Computed values

DFT-PBEsol gives vanadium iron arsenide (VFeAs2) [Pmc2_1] (collinear uudd ordering) a DOS within ~0.4 eV of E<sub>F</sub> of 0.884 states/eV per atom, a max. atomic spin moment m<sub>s</sub> of 1.183 Bohr magnetons and a ΔE vs. the FM-start solution of 20.54 meV per Fe atom.
DFT-PBEsol predicts that Ir<sub>7</sub>Ge<sub>2</sub>Si<sub>2</sub> [P3m1, #156] has a DOS within ~0.4 eV of E<sub>F</sub> of 0.547 states/eV per atom.
DFT-r2SCAN predicts that NiWSe4 [P2/c] (+1.5% uniaxial strain along [100]) has a DOS within ~0.4 eV of E<sub>F</sub> of 0.622 states/eV per atom, a strain-induced change in total energy of 1.078 meV/atom and a σ (uniaxial, tension positive) of 1.230 GPa.
DFT-HSE06 gives Ru<sub>3</sub>CoCu<sub>6</sub>Al<sub>2</sub> [Cm, #8] (+1.5% uniaxial strain along [010]) a DOS within ~0.4 eV of E<sub>F</sub> of 0.340 states/eV per atom, an electron spin polarization in an energy window around E<sub>F</sub> of -13.17 % and a max. atomic spin moment m<sub>s</sub> of 2.221 Bohr magnetons.
DFT-HSE06 gives Fe<sub>6</sub>Mg<sub>2</sub>SnPb<sub>3</sub> [Imm2, #44] (at 9 GPa) a DOS within ~0.4 eV of E<sub>F</sub> of 0.389 states/eV per atom, an electron spin polarization in an energy window around E<sub>F</sub> of -32.13 % and a max. atomic spin moment m<sub>s</sub> of 2.861 Bohr magnetons.
DFT-r2SCAN gives Ta<sub>8</sub>Nb<sub>2</sub>Ni [C2/m, #12] a DOS within ~0.4 eV of E<sub>F</sub> of 1.031 states/eV per atom.
rev-vdW-DF2 predicts that V<sub>2</sub>WMoS<sub>8</sub> [Imm2, #44] has a DOS within ~0.4 eV of E<sub>F</sub> of 0.315 states/eV per atom, an electron spin polarization in an energy window around E<sub>F</sub> of -16.74 % and a max. atomic spin moment m<sub>s</sub> of 0.681 Bohr magnetons.
TASK predicts that Ag<sub>2</sub>InO<sub>4</sub> [I4<sub>1</sub>/a, #88] has a DOS within ~0.4 eV of E<sub>F</sub> of 0.478 states/eV per atom.
optB88-vdW predicts that GePb<sub>8</sub>C<sub>3</sub> [P3m1, #156] has a DOS within ~0.4 eV of E<sub>F</sub> of 0.426 states/eV per atom.
DFT-r2SCAN predicts that CoPt<sub>12</sub>Ni<sub>3</sub> [P4/mmm, #123] has a DOS within ~0.4 eV of E<sub>F</sub> of 1.089 states/eV per atom, an electron spin polarization in an energy window around E<sub>F</sub> of -36.63 % and a max. atomic spin moment m<sub>s</sub> of 2.236 Bohr magnetons.
DFT-PBEsol gives Cu<sub>2</sub>CdGeS<sub>2</sub>Te<sub>2</sub> [Ama2, #40] a DOS within ~0.4 eV of E<sub>F</sub> of 0.161 states/eV per atom.
DFT-PBEsol gives VO<sub>2</sub> [Cmcm, #63] (+0.75% biaxial strain in the (001) plane) a DOS within ~0.4 eV of E<sub>F</sub> of 0.428 states/eV per atom, an electron spin polarization in an energy window around E<sub>F</sub> of 83.23 %, a max. atomic spin moment m<sub>s</sub> of 1.570 Bohr magnetons, a strain-induced change in total energy of 0.753 meV/atom and a ⟨σ<sub>∥</sub>⟩ (tension positive) of 1.825 GPa.
DFT-PBEsol predicts that CrIn<sub>2</sub>Se<sub>2</sub>S<sub>2</sub> [Imma, #74] (spins alternating (110) planes) has a DOS within ~0.4 eV of E<sub>F</sub> of 0.368 states/eV per atom, a max. atomic spin moment m<sub>s</sub> of 2.907 Bohr magnetons and an energy relative to the FM-initialized state of 72.06 meV per Cr atom.
r2SCAN+rVV10 predicts that Ni<sub>6</sub>Al<sub>5</sub>Sn [Cmmm, #65] has a DOS within ~0.4 eV of E<sub>F</sub> of 0.388 states/eV per atom.
DFT (LDA) predicts that HfZr2Ru4Ge2Si2 [Immm] has a DOS within ~0.4 eV of E<sub>F</sub> of 0.639 states/eV per atom.
DFT-PBEsol predicts that Sr6ZnAl [Cmmm] has a DOS within ~0.4 eV of E<sub>F</sub> of 0.986 states/eV per atom.
OFR2 gives Cr<sub>3</sub>C<sub>2</sub> [Pnma, #62] (at 4.5 GPa) a DOS within ~0.4 eV of E<sub>F</sub> of 0.680 states/eV per atom.
MS2 gives HfZrSbAs [P-6m2, #187] a DOS within ~0.4 eV of E<sub>F</sub> of 0.289 states/eV per atom.
DFT (LDA) gives Ti<sub>2</sub>Nb<sub>2</sub>WRu<sub>3</sub> [P4mm, #99] (P4mm order with 33% unlike pairs) a DOS within ~0.4 eV of E<sub>F</sub> of 0.651 states/eV per atom.
DFT-r2SCAN gives BaMn2PSb [I4mm] (spins ferromagnetic) a DOS within ~0.4 eV of E<sub>F</sub> of 0.619 states/eV per atom, an electron spin polarization in an energy window around E<sub>F</sub> of -12.09 % and a max. atomic spin moment m<sub>s</sub> of 2.317 Bohr magnetons.
WC gives Co<sub>5</sub>Ga [Cmmm, #65] (spins ferromagnetic) a DOS within ~0.4 eV of E<sub>F</sub> of 1.263 states/eV per atom, an electron spin polarization in an energy window around E<sub>F</sub> of -52.30 % and a max. atomic spin moment m<sub>s</sub> of 1.445 Bohr magnetons.
DFT-r2SCAN predicts that MgMnRu<sub>2</sub> [R-3m, #166] (-1.5% biaxial strain in the (0001) plane) has a DOS within ~0.4 eV of E<sub>F</sub> of 0.957 states/eV per atom, a max. atomic spin moment m<sub>s</sub> of 3.082 Bohr magnetons, a strain-induced change in total energy of 7.140 meV/atom and a ⟨σ<sub>∥</sub>⟩ (tension positive) of -5.693 GPa.
DFT-r2SCAN gives Sr<sub>3</sub>ZrTiRuO<sub>9</sub> [Amm2, #38] a DOS within ~0.4 eV of E<sub>F</sub> of 0.120 states/eV per atom, an electron spin polarization in an energy window around E<sub>F</sub> of -92.17 % and a max. atomic spin moment m<sub>s</sub> of 1.250 Bohr magnetons.
DFT-PBEsol gives Cu<sub>2</sub>HgSiSeTe<sub>3</sub> [Cm, #8] (Cm order with 50% unlike pairs) a DOS within ~0.4 eV of E<sub>F</sub> of 0.293 states/eV per atom and an E<sub>rel</sub> (reference: Cm ordering, 67% unlike pairs) of 69.35 meV/atom.